{"compound": "BiSb7", "space_group": "R3m", "system": "neutral Bi-on-Sb antisite (site 3 of 3), 32-atom cell, Sb-rich", "method": "LAK", "remark": "doubtful: it includes the strain energy of another functional's geometry", "ΔEf [eV]": -0.24}
{"compound": "(001)-oriented rock-salt hafnium(IV) carbide surface", "space_group": "Fm-3m, cubic", "system": "16.1 Å thick", "expt.": "HfC (phase not stated): mean surface energy = 2.13 J/m² (1723 K, multiphase equilibrium)", "method": "PBE", "γ_surf [J m-2]": 1.90}